Simulation summary

formula, symmetry, system, theory, remark, HSE06 hole injection barrier from GaN [eV], limiting energy barrier from GaN at the lowest-energy facet with the HSE06 hybrid functional [eV]
tetragonal MoLa₂O₆(101), I4̄2m, -, "band alignment (HSE06, as a correction to r2SCAN)", about 0.5 eV more on a face of like energy, 0.32, 0.32
ThHf2O6, Pnma, "(201) surface, against: GaN", "band alignment (HSE06, as a correction to r2SCAN)", about 0.7 eV more on a face of like energy, 0.72, 0.72